First-principles data

We ran r2SCAN on r2SCAN+rVV10 geometries on a C atom (in C3H8N; bonded to 2 H, N and C; one of 2 alike) of reacted Hf(NEtMe)4 (split into C6H16HfN2 (on O and Si) and 2 × C3H8N (on Si)) on amorphous SiO₂ after drying, with 1.4 free OH/nm² and exposed, strained Si centers (surface concentration Γ = 0.69 nm⁻²) (remark: one small patch, and a learned potential made the glass; the surface is metastable, as it has a lower form; other products may be lower) and found that its ground-state partial charge on C from Bader analysis is 0.43 e, its atoms-in-molecules (AIM) charge on C with the core vacancy present and its charge counted is -0.73 e, its change in adsorbate Bader electron population from the ground state to the core-hole state (overestimates electron transfer) is 0.09 and its max–min spread in initial-state C 1s chemical shifts among like atoms is 0.21 eV.